DFT results

When Au2AgIn2Sn (P-4m2, no. 115) (under biaxial strain of -2.25% in the (001) plane) is calculated with PET-OMAD-S (machine-learned potential) (remark: without LO-TO splitting), the ω_max(Γ) is 158 cm^-1.

When scheelite-type CaMoO4 (I41/a) (+3% uniaxial strain along [110]) is calculated with PET-OMAD-S (machine-learned potential), the frequency of the lowest Γ-point optical mode (negative values denote imaginary frequencies) is 106.3 cm^-1.

We ran r2SCAN on Mg5CdS2Se4 (P1, no. 1) and found that its calculated direct band gap is 3.017 eV.

We ran r2SCAN on CuSn2GaO4 (C2/m, no. 12) (+3% uniaxial deformation along [001]) and found that its E(ε) − E(0) is 6.376 meV atom⁻¹ and its uniaxial stress (tension positive) is 4.777 GPa.

We ran PET-OMat-S (machine-learned potential) on HfMoC (Fmmm) and found that its volume per atom is 13.1 A^3/atom.

We ran MACE-MPA-0 (machine-learned potential) on LiZn2AlSe4 (I-42m) (remark: without LO-TO splitting) and found that its ω_max(Γ) is 363 cm^-1.

We ran LDA on HfTaZnGa (I-4m2, no. 119) and found that its frequency of the lowest Γ-point optical mode (negative values denote imaginary frequencies) is 111.2 cm^-1.

We ran optB86b-vdW on YGe3 (Cmcm) (-2% uniaxial strain along [010]) and found that its DOS near EF (about ±0.2 eV) is 0.326 states/eV per atom.

We ran PET-OMat-S (machine-learned potential) on SrZrCu2 (P4/mmm) (remark: without LO-TO splitting) and found that its ω_max(Γ) is 159 cm^-1.

We ran rev-vdW-DF2 on Mg2Zn5STe6 (R3m, no. 160) (in the Cd2Zn5STe6 lattice) and found that its calculated electronic band gap is 0.67 eV.

We ran PBEsol on MnFe2Ga3 (Cmmm, no. 65) and found that its volume per atom is 12.5 A^3/atom.

When TiWPtAl3 (Amm2, no. 38) (-1% uniaxial deformation along [010]) is calculated with PET-MAD-S 1.6 (machine-learned potential) (remark: without LO-TO splitting), the ω_max(Γ) is 384 cm^-1.

When Hf3SnO8 (I-42m, no. 121) (under biaxial strain of +2.4% in the (001) plane) is calculated with r2SCAN (remark: doubtful: the result may have an error that comes from the set-up or the analysis), the longest Hf–neighbour distance in the first coordination sphere is 2.266 angstrom.

When germanium disulfide (I41/amd, no. 141) is calculated with MACE-MPA-0 (machine-learned potential) (remark: without LO-TO splitting), the ω_max(Γ) is 389 cm^-1.

When Pd3In (P63/mmc, no. 194) is calculated with PET-MAD-S 1.6 (machine-learned potential), the frequency of the lowest Γ-point optical mode (negative values denote imaginary frequencies) is 55.60 cm^-1.

When WMo2Mn (Imm2) is calculated with MACE-MPA-0 (machine-learned potential), the volume per atom is 14.9 A^3/atom.